At the rev-vdW-DF2 level, the band of the symmetric Mo-Cl stretch of Cl bonded to Mo (one mode per cell) at the reacting site after the step O-MoCl4* + N2H4 → O-MoCl3(NHNH2)* + HCl (earlier: MoCl5 binds at O-H and loses Cl as HCl) on Q³ α-cristobalite SiO$_{2}$(101) surface (4.9 SiOH nm⁻²) (cell area 1.6 nm²) (remark: not checked against measurements; the product may have lower forms; less sure, as it couples to atoms that were held) shows an out-of-plane IR intensity per cell of 0.1 km/mol.